{"compound": "monoclinic Bi2In6SbSe3", "space_group": "C2/m, monoclinic", "method": "LDA", "remark": "doubtful: the cell and its end members may not have kept one structure", "excess enthalpy over a mechanical mixture of P4/mmm In2SbSe and P4/mmm In2BiSe [meV/atom]": -0.026}
{"compound": "monoclinic Al2Ga3InN6", "space_group": "C2, monoclinic", "method": "PBEsol", "frequency of the lowest Γ-point optical mode (negative values denote imaginary frequencies) [cm^-1]": 144.3}
{"compound": "HfAuAg", "space_group": "P4/mmm", "system": "(110) surface, 9.9 Å film", "method": "PBEsol", "work function [eV]": 4.54}
{"compound": "orthorhombic FeCu2GeSe4", "space_group": "Fmm2, orthorhombic", "system": "Ge-site Bi (Bi_{Ge}), sublattice concentration 1/4", "method": "r2SCAN", "substitution energy E_sub [eV]": 0.79}
{"compound": "monoclinic CuRhIrSc3", "space_group": "C2/m, monoclinic", "method": "SOGGA", "remark": "doubtful: it includes the strain energy of another functional's geometry", "formation enthalpy [eV per atom]": -0.72}
{"compound": "tetragonal AlPtRhHf", "space_group": "I-4m2, tetragonal", "system": "Hf-site Sc (Sc_{Hf}), sublattice concentration 1/8", "method": "HSE06", "electronic density of states near the Fermi level (within about 0.4 eV) [states/eV per atom]": 0.205}
{"compound": "trigonal Zn2BaSb2", "space_group": "P-3m1, trigonal", "method": "PBEsol", "cell volume per atom [A^3/atom]": 28.0}
{"compound": "monoclinic MnS2", "space_group": "Pm, monoclinic", "system": "neutral interstitial H (H_{i}), 24-atom host supercell", "method": "vdW-DF2", "electronic density of states near the Fermi level (within about 0.4 eV) [states/eV per atom]": 0.348, "spin polarisation near the Fermi level [%]": 11.28, "total spin moment per cell [μB]": 0.610, "largest on-site spin moment [μB]": 2.605}
{"compound": "rhombohedral Mo2C", "space_group": "R-3m, rhombohedral", "system": "(11-20) facet, 8.9 Å slab", "method": "r2SCAN", "nearest-neighbor distance averaged over all atoms [Å]": 2.060, "geometric slab thickness excluding atomic radii [Å]": 7.444, "minimum interatomic distance [Å]": 1.985}
{"compound": "tetragonal AlRu4Sc2Mg", "space_group": "P4/mmm, tetragonal", "system": "neutral Mg vacancy defect (Vac_{Mg}), 32-atom supercell, referenced to the pure elements", "method": "PET-OMAD-S (machine-learned potential)", "E_f [eV]": 3.33}
{"compound": "tetragonal In2Ni6C", "space_group": "P4/mmm, tetragonal", "system": "C-site Cl (Cl_{C}), sublattice concentration 1/4", "method": "r2SCAN", "substitution energy E_sub [eV]": 1.49}
{"compound": "TiAgCu4", "space_group": "F-43m", "system": "neutral Ti vacancy, 24-atom cell, from the pure elements", "method": "MACE-MPA-0 (machine-learned potential)", "E_f [eV]": 1.76}
{"compound": "cubic Zn3Zr3N", "space_group": "Fd-3m, cubic", "system": "Zn-site Li (Li_{Zn}) (6-fold site), sublattice concentration 1/12", "method": "PBEsol", "electronic density of states near the Fermi level (within about 0.4 eV) [states/eV per atom]": 0.692}
{"compound": "orthorhombic W6V5Ti", "space_group": "Immm, orthorhombic", "system": "(001) facet, 19.5 Å slab", "method": "HSE06", "work function [eV]": 5.04}
{"compound": "rhombohedral Ni4BaO8", "space_group": "R-3m, rhombohedral", "method": "GAM", "electronic density of states near the Fermi level (within about 0.4 eV) [states/eV per atom]": 0.587, "spin polarisation near the Fermi level [%]": 16.97, "largest on-site spin moment [μB]": 1.381}
{"compound": "monoclinic HgKSe", "space_group": "C2/m, monoclinic", "system": "(001) facet, 21.7 Å slab", "method": "rSCAN", "calculated VBM–CBM gap [eV]": 1.00}